With LAK on r2SCAN geometries, we obtain for an O atom (bonded to 4 Zn; 3.01 Å from the defect) at an O vacancy (charge +2; the missing O was bonded to 1 Ga and 2 Zn; nearest metals Zn at 2.3 Å, Zn at 2.4 Å, Ga at 2.5 Å, Zn at 2.9 Å and Ga at 3.0 Å) in amorphous In-Ga-Zn oxide (In:Ga:Zn = 1:3:6) (remark: such values missed their lab check; a learned potential made the glass) a ¹⁷O NMR quadrupolar coupling parameter C_Q of 1.98 MHz. Calculations on a Ru-for-In substitution (Ru_In) in AlInP2 (P-4m2, #115) with HSE06 hybrid DFT yield a most positive stable charge of 1 e. Calculations on H2* on Co/Si-terminated CoSi(100) with Si* preadsorbed at 13.7 nm⁻² (1.17 nm² of surface per periodic cell) with rev-vdW-DF2 (remark: this method missed its lab check on clean surfaces) yield an adsorption energy E_ads (negative = bound) of -0.06 eV. With HSE06 hybrid DFT, we obtain for Si on Sn's site in rutile SnO2 (P42/mnm) (net spin 1 μB at charge +1 and 0 μB at charge 0) (remark: the carrier changes its orbital on the way; such barriers missed their lab check, and real ones can be far lower) a classical electron capture barrier at charge +1 from the configuration coordinate diagram of 0.22 eV. Calculations on the band of the skeletal bend at CH bonded to two C and Hf (mixed with the bend of CH bonded to two C and Hf; skeletal bend at Hf bonded to five C, N and two O; the higher in wavenumber of 2 such; 2 modes per cell) at the reacting site before the step O-Hf(C5H5)(NMe2)(OH)* + H2O → O-Hf(C5H5)(OH)2* + HNMe2 (earlier: HfCp(NMe2)3 binds at O-H and loses NMe2 as HNMe2, then H2O replaces the grafted group's NMe2 with OH, releasing HNMe2) on Q³ α-cristobalite SiO2(101) surface (4.9 SiOH nm⁻²) (cell covering 1.6 square nanometres) with r2SCAN+rVV10 (remark: such values missed their lab check in r2SCAN+rVV10) yield a harmonic vibrational frequency (intensity-weighted average) of 862 cm-1. With rev-vdW-DF2 with HSE06 band edges, we obtain for interstitial Mn in B4C (Cm) (with the pure elements as reservoirs) (remark: a lower state may be missing; not checked against measurements) a formation energy with the Fermi level at midgap of 3.83 eV and an energetically most favorable charge state, Fermi level halfway between VBM and CBM of 0.00 e. Calculations on gaseous Ir(OH)3 (name: trihydroxoiridium) with binary-encounter-Bethe (BEB) theory on G0W0 levels//ωB97X-D3(BJ) (remark: not checked against measurements) yield an electron collisional ionisation rate coefficient in a Maxwellian plasma with kT_e = 2 eV of 5.4e-16 m³/s, an electron collisional ionisation rate coefficient in a Maxwellian plasma with kT_e = 3 eV of 3.6e-15 m³/s, an electron collisional ionisation rate coefficient in a Maxwellian plasma with kT_e = 5 eV of 2e-14 m³/s and an electron collisional ionisation rate coefficient in a Maxwellian plasma with kT_e = 10 eV of 9.3e-14 m³/s. Calculations on an O atom (bonded to 1 Ga and 2 Zn; 3.44 Å from the defect) at an O vacancy with one H 3.9 Å away (charge -1; as H on metal; the missing O was bonded to 4 Zn; the metals nearest to the vacant site are Zn at 1.6 Å, Zn at 1.8 Å, Zn at 1.9 Å, Zn at 2.1 Å and Zn at 2.9 Å) in gallium zinc oxide (amorphous, 1 Ga per 2 Zn) with HSE06 on r2SCAN geometries (remark: such values missed their lab check; a learned potential made the glass; it may ionize in a larger cell; metals trap two of the electrons, and in HSE06 such forms are almost never as stable as charge +1) yield a ¹⁷O NMR quadrupolar coupling parameter C_Q of 4.05 MHz. With transition-state theory on rev-vdW-DF2 with r2SCAN+rVV10's prefactor, we obtain for an individual Sn atom on an uncovered TiC(100) substrate (remark: the same calculation in r2SCAN+rVV10 missed its lab check on barriers; only a scale, as the barrier is under 3 kT) a per-path rate constant for hopping in the lowest-barrier direction at 25 °C of 1.2e+11 s⁻¹, a per-path rate constant for hopping in the lowest-barrier direction at 100 °C of 2.1e+11 s⁻¹, a per-path rate constant for hopping in the lowest-barrier direction at 250 °C of 3.8e+11 s⁻¹ and a per-path rate constant for hopping in the lowest-barrier direction at 400 °C of 5.4e+11 s⁻¹. With r2SCAN+rVV10, we obtain for the reaction YCl3(PMe3)* + PMe3(g) → YCl3(PMe3)2* at a top Y atom (originally bonded to 5 O) on Y2O3 (bixbyite), (111) surface, no adsorbates (simulation cell with a 1.94 nm² cross-section parallel to the surface) (remark: not checked against measurements; a state may be metastable) a reaction energy ΔE for taking up the ligand of -0.63 eV. Calculations on vacancy-mediated Nb diffusion in Ti2CN (I41/amd, #141) (alloy with ordered site occupancy, diffusing atom at a Ti lattice site, forming a pair with a missing Ti atom) with r2SCAN meta-GGA (remark: not checked against measurements; activation energies built on it missed their lab check) yield an activation energy for migration in the [100] direction of 4.75 eV, an upper bound on the migration barrier for three-dimensional diffusion of 5.36 eV and an E_saddle,max (solute hops) − E_min (solute–vacancy pair) of 4.75 eV. With rev-vdW-DF2, we obtain for a van der Waals heterostructure of monolayer HfSe2 on polar monolayer Al2Se3 (α-In2Se3 structure) (1×1 on 1×1 supercell, polar layer strained to match, polarization pointing away from HfSe2, which sits on the sixfold-coordinated side) (remark: not checked against measurements) a ΔV (vacuum above minus vacuum below) of -1.799 V. Calculations on an O atom (bonded to 2 In and 2 Zn; 3.45 Å from the defect) at an O vacancy (charge 0; the missing O was bonded to 1 In and 3 Zn; nearest metals Zn at 1.6 Å, In at 1.6 Å, Zn at 2.2 Å, Zn at 2.8 Å and In at 3.3 Å) in indium zinc oxide (amorphous, 1 In per 2 Zn) with HSE06 on r2SCAN geometries (remark: such values missed their lab check; a learned potential made the glass; it may ionize in a larger cell) yield a ¹⁷O NMR quadrupolar coupling parameter C_Q of 1.53 MHz. Calculations on interstitial N next to a vacancy of Al in Al3Sc (Pm-3m) with DFT (PBEsol) (remark: not checked against measurements) yield a formation energy above that of the most favorable N site, at the Al-rich extreme where the formation energy of a native defect falls to zero of 1.26 eV, a formation energy above that of the most favorable N site, at the Sc-rich extreme where the formation energy of a native defect falls to zero of 0.26 eV and a formation energy above that of the most favorable N site, for chemical potentials at the middle of their allowed range of 0.69 eV. With r2SCAN on r2SCAN+rVV10 geometries, we obtain for an F atom (bonded to Si of the surface) of reacted XeF2 (split into Xe (with no bond to the surface), F (on Ge) and F (on Si)) on OH/H-terminated Si0.5Ge0.5(100) (OH on Si and H on Ge of each dimer, alternating sides along the row) (surface concentration Γ = 0.82 nm⁻²) (remark: one random arrangement of the alloy; other products may be lower) a net Bader charge of the fluorine atom in the ground state of -0.87 e, a final-state Bader charge of F, including the core-hole charge of -0.07 e and a Bader electron gain ΔN of the adsorbate in response to core ionization (overestimates the transferred charge) of 0.17. With r2SCAN on r2SCAN+rVV10 geometries, we obtain for a surface O atom (bonded to 2 Hf, and to Al of the adsorbate; 0.7 Å below the adsorbate-free surface's top heavy atom) beside the adsorbed product of the step O-AlMeCl* + H2O → O-AlCl(OH)* + CH4 (earlier: AlMe2Cl monomer binds at O-H and loses Me as CH4) on OH-terminated m-HfO2(-111) (terminal OH: 2.3 nm⁻², bridging OH: 2.3 nm⁻²) (surface concentration Γ = 0.76 nm⁻²) (remark: the product may have lower forms) a net Bader charge of the oxygen atom in the ground state of -1.43 e and a final-state Bader charge of O, including the core-hole charge of -0.83 e. With r2SCAN+rVV10, we obtain for the reaction Si-N-H* + TaCl5 → Si-N-TaCl4* + HCl (next cycle's ligand exchange; following N-H* + SiCl4 → N-SiCl3* + HCl and then N-SiCl3* + NH3 → N-SiCl2(NH2)* + HCl and then N-SiCl2(NH2)* + NH3 → N-SiCl(NH2)2* + HCl and then N-SiCl(NH2)2* + NH3 → N-Si(NH2)3* + HCl; the grafted Si is bonded to one NH of the surface) on β-Si3N4(0001) functionalized with 6.0 NH2 and 6.0 NH per square nanometer (calculated in a cell of 1.50 square nanometers) a change in zero-point energy from the adsorbed initial state to the transition state of -0.01 eV, a ΔZPE‡ relative to the separated reactants of 0.04 eV, a zero-point energy correction to the adsorption energy before reaction of 0.06 eV and a ZPE contribution to ΔE_rxn (separated products relative to separated reactants) of -0.14 eV. Calculations on a Br-for-O substitution (Br_O) in monoclinic gallium oxide (O site (3 × Ga, 1.84–1.94 Å), q = +1) with r2SCAN meta-GGA yield a 4-atom average of the O net atomic charge (Bader) at 3.1 Å from the defect center of -1.29 e, a 2-atom average of the Ga net atomic charge (Bader) at 3.1 Å from the defect center of 1.91 e and a q_Bader(O) for one atom 3.2 Å from the defect center of -1.29 e. With r2SCAN meta-GGA, we obtain for the Si-Be pair (Si_In–Be_In) in zinc-blende indium phosphide (F-43m, #216) (charge 0, Cs symmetry, local vibrational mode: the 3rd highest of 12 found about its light atoms) (remark: further local modes may be missing; the cell may be too small) a mode kinetic energy fraction on the defect Si of 0.59, a higher of the kinetic energy distribution (KED) fractions for the 2 phosphorus atoms 2.32 Å from the defect's silicon of 0.18, a fraction of the mode's kinetic energy on a P atom 2.32 Å from the defect's Si atom (smaller fraction of 2 such atoms) of 0.18 and an angle of the mode eigenvector to a ⟨110⟩ axis at the defect's silicon atom of 1 degrees. Calculations on the (30-31)[1-210] symmetric tilt grain boundary in hcp Ti with PBEsol + Landauer transport (remark: the same calculation in r2SCAN missed its lab check; its magnetic state is unsure) yield a RA of 2.44 fΩ m², a R̄ of 60.3 % and a specific Landauer conductance (per unit area) of 0.2470 ×10¹⁵ S/m². Calculations on the reaction Zr(C2H5)3* + F* + Zn(C2H5)2(g) → Zr(C2H5)4* + ZnF(C2H5)(g) at a top Zr atom (originally bonded to 6 F) on amorphous-state ZrF4 (simulation cell with a 1.39 nm² cross-section parallel to the surface) with HSE06-D3(BJ)//r2SCAN+rVV10 (remark: not checked against measurements; one site of one small amorphous model) yield a reaction energy ΔE for taking up the ligand of 1.70 eV. With harmonic transition-state theory on RPBE//rev-vdW-DF2, we obtain for the reaction Al(C2H5)(acac)* → Al(acac)* + C2H5* on Al/Cu-terminated η2-CuAl(001) (axes b < c < a) (acac: acetylacetonate) (remark: the barrier may be too low, as DFT didn't follow the whole path; a much lower path may exist) a log10 k_fwd (s⁻¹) at 200 °C of 0.4, a log10 k_fwd (s⁻¹) at 300 °C of 2.8, a log10 k_fwd (s⁻¹) at 400 °C of 4.5 and a log10 kb (s⁻¹ per site, unit coverages) at 300 °C of 8.1. With r2SCAN-D4/SMD//B3LYP-D4 with 12 explicit outer waters, we obtain for aqueous dissociation ([La(C6H5O2)(H2O)7]^2+ = [La(C6H4O2)(H2O)6]^+ + H2O + H^+) (ligand, in any protonation state: catecholate) (remark: the same calculation in ωB97M-V/SMD missed its lab check; the method's mean absolute error on like measurements is 2.6 log units) a pKa (25 °C) of 1.1. With r2SCAN+rVV10, we obtain for one CH4 molecule in As2Se3 with an amorphous structure (at the TS, bottleneck of one cell, d(center–nearest atom) = 1.76 Å in the unperturbed host, guest–host d_min = 2.49 Å for H···As) (remark: a learned potential made the glass; one of the path's saddles is unconfirmed, so the barrier may be too low; a lower path may be missing) a rigid-host harmonic ω_max of the guest of 3170 cm-1, a 2nd highest harmonic frequency from the guest-only partial Hessian of 3140 cm-1, a harmonic vibrational frequency of the guest's 3rd highest mode with the glass atoms frozen of 3110 cm-1, a 4th highest harmonic frequency from the guest-only partial Hessian of 2990 cm-1, a 5th highest harmonic frequency from the guest-only partial Hessian of 1530 cm-1 and a 6th highest harmonic frequency from the guest-only partial Hessian of 1500 cm-1.